Calculations on Co3 Mn1 [Fm-3m] with r2SCAN yield an imaginary part of the interband dielectric function at 3 eV of 11 and an imaginary part of the interband dielectric function at 5 eV of 6.9.
With r2SCAN, we obtain for N5 Ta4 [I4/m] a ρλ figure of merit along the worst transport axis of 37.9 ×10⁻¹⁶ Ω m².
With r2SCAN+rVV10 shifted to the HSE06 gap, we obtain for Br6 In2 Pb1 Tl2 [C2/m] a n∞ of 2.25, an optical dielectric constant of 5.05, a refractive index n (λ = 589 nm) of 2.43, a birefringence in the long-wavelength limit of 0.060, a birefringence value (Δn) at λ = 589 nm of 0.094 and a photon energy hν at the 1 per micron onset of direct absorption of 2.59 eV.
Calculations on Al3 La1 Ni1 [Pnma] with r2SCAN yield a plasma frequency of 3.14 eV, a vF,rms of 3.83 ×10⁵ m/s, a ρ0 × λ of 21.1 ×10⁻¹⁶ Ω m², a minimum plasma frequency of 2.12 eV, a maximum Drude plasma frequency of 4.42 eV and a figure of merit ρλ along the optimal transport axis of 10.9 ×10⁻¹⁶ Ω m².
Calculations on Hf4GaC2 [Cmcm] with r2SCAN yield an imaginary part of the interband dielectric function at 3 eV of 14 and an imaginary part of the interband dielectric function at 5 eV of 8.1.
With r2SCAN+rVV10, we obtain for Na4 Se4 Si1 [Pnma] an average electron effective mass of 0.29 m_e.
Calculations on Cu1 P2 S6 V1 [P1] with r2SCAN+rVV10 shifted to the HSE06 gap yield a n∞ of 2.60, an optical dielectric constant of 6.76, a refractive index n (λ = 589 nm) of 3.13, a birefringence in the long-wavelength limit of 0.427, a birefringence value (Δn) at λ = 589 nm of 0.704 and a photon energy hν at the 1 per micron onset of direct absorption of 2.04 eV.
Calculations on Br2 V1 [P-3m1] with r2SCAN+U+rVV10 yield an electric field gradient (EFG) Vzz at vanadium nuclei of -0.124 ×10²¹ V/m², an asymmetry parameter of the electric field gradient at V of 0.16, a V NQCC (absolute value) of 0.156 MHz, a highest nuclear quadrupole resonance frequency of vanadium of 0.033 MHz, an electric field gradient (EFG) Vzz at bromine nuclei of -2.94 ×10²¹ V/m² and an asymmetry parameter of the electric field gradient at Br of 0.32.
With r2SCAN, we obtain for Ge3 Pt4 Sc1 Sr2 [P-4m2] a Pt–Ge nearest-neighbor distance of 2.50 Å, a Sc–Pt nearest-neighbor distance of 2.67 Å and a Sr–Ge nearest-neighbor distance of 3.31 Å.
With r2SCAN, we obtain for Pd2 Rh1 Sb1 [P4/mmm] a reflection dip wavelength λ_dip of 560 nm and a reflectance at the dip minimum of 60 %.
With r2SCAN, we obtain for Ge1 La6 Sn1 [P4/mmm] an abs. cross section per particle volume (small sphere in water, 400–700 nm) of 17 μm²/μm³ and an abs. cross section per particle volume (small sphere in water, 700–1350 nm) of 4.7 μm²/μm³.
Calculations on Cr1 Ni1 O8 P2 [P21/m] with r2SCAN+U yield an elastic constant C44 of 66.4 GPa, an elastic constant C55 of 48.5 GPa, an elastic constant C66 of 51.7 GPa, an elastic constant C15 of -10.1 GPa, an elastic constant C25 of -11.3 GPa and an elastic constant C35 of 0.3 GPa.
With r2SCAN+U, we obtain for RbMnCl3·2H2O [P-1] a mean Bader basin volume V_Bader of Rb of 27.6 Å^3, a mean Bader basin volume V_Bader of Mn of 10.9 Å^3, a mean Bader basin volume V_Bader of O of 18.3 Å^3, a mean Bader basin volume V_Bader of H of 2.2 Å^3 and a mean Bader basin volume V_Bader of Cl of 31.7 Å^3.
With r2SCAN+rVV10 shifted to the HSE06 gap, we obtain for C13H11ClN2O7 [P-1] a n∞ of 1.75, an optical dielectric constant of 3.05, a refractive index n (λ = 589 nm) of 1.80, a birefringence in the long-wavelength limit of 0.258, a birefringence value (Δn) at λ = 589 nm of 0.303 and a νd of 19.
Calculations on BaSrAg2H6 [C2/c] with r2SCAN yield a hole effective mass at 7° from the normal to the bc plane of 0.20 m_e, a hole effective mass at 7° from the c axis of 0.54 m_e and a hole effective mass along the b axis of 4.5 m_e.
Calculations on Ca2 Ge4 Pd1 Rh3 [P-4m2] with r2SCAN yield a mean net atomic charge of Ca from Bader analysis of 1.43 e, a mean net atomic charge of Rh from Bader analysis of -0.86 e, a mean net atomic charge of Pd from Bader analysis of -0.56 e and a mean net atomic charge of Ge from Bader analysis of 0.07 e.
With r2SCAN, we obtain for Ca2 Ni1 Pd2 [Immm] a ΔHf of -0.50 eV per atom.
With r2SCAN, we obtain for Ho1 Li1 O12 P4 [C2/c] a m*h,∥c of 13 m_e, an effective hole mass mh along the reciprocal axis a* of 21 m_e and a hole effective mass along the b axis of 26 m_e.
With r2SCAN+rVV10, we obtain for K4CuAuSb2 [C2/m] a VB1–VB2 splitting of 0.42 eV.
Calculations on Cu1 Pd6 Se2 [Fmmm] with r2SCAN yield a mean atomic volume of 15.3 A^3/atom.
With r2SCAN, we obtain for Sc2AuZn [P4/mmm] a Sc–Au nearest-neighbor distance of 2.91 Å and a Sc–Zn nearest-neighbor distance of 2.91 Å.
With r2SCAN, we obtain for PtAlSi [F-43m] a Pt 5d contribution to N(EF) in states per eV per Pt atom of 0.15, an Al 3p contribution to N(EF) in states per eV per Al atom of 0.22 and a Si 3p contribution to N(EF) in states per eV per Si atom of 0.38.
With r2SCAN+U, we obtain for F5 O1 Rb2 Tl1 V1 [I4mm] an effective density of states for holes at T = 300 K of 1.5e+21 cm⁻³, an E(VB) − E(VB−1) in the spin channel of the valence-band maximum of 0.95 eV and an energy offset to the valence-band maximum of the other spin channel of 1.00 eV.
In the lab, LaCo5 (P6/mmm) shows a density of 8.03 g/cm³ (X-ray density). With r2SCAN, we obtain for CaCu5-type LaCo5 [P6/mmm] a calculated density of 8.18 g/cm3.
With r2SCAN, we obtain for Ag1 Ge3 La2 Ni4 [P-4m2] a reflection dip wavelength λ_dip of 720 nm and a reflectance at the dip minimum of 52 %.
With r2SCAN, we obtain for CoRu3Ga4 [P4/mmm] a volume scaling exponent of the magnetic moment of 5.55 and a K of 206 GPa.
Calculations on Al9 Ca2 Ir3 [Cmcm] with r2SCAN yield an Ir–Al nearest-neighbor distance of 2.55 Å and a Ca–Al nearest-neighbor distance of 3.06 Å.
Calculations on MoSi2-type OsAl2 with r2SCAN yield an average electron effective mass of 0.68 m_e.
Calculations on As1 K2 Pd3 [R-3m] with r2SCAN yield a Pd–As nearest-neighbor distance of 2.64 Å and a minimum K–K interatomic distance of 3.00 Å.
With r2SCAN + spin-orbit coupling, we obtain for Ca1 Mg30 O32 Zn1 [P4/mmm] a hole-band spin splitting of 0.00 meV, a spin-splitting parameter α of the valence band of 0.00 eV Å, a conduction band spin-splitting energy of 0.00 meV and a conduction band spin splitting parameter αc of 0.00 eV Å.
With r2SCAN, we obtain for Ca2 Gd1 O6 Ta1 [Pc] a volume magnetization μ0M of 0.62 T.
Calculations on Au1 Ca1 In1 [P-6m2] with r2SCAN yield an Au–In nearest-neighbor distance of 2.76 Å and a Ca–Au nearest-neighbor distance of 3.32 Å.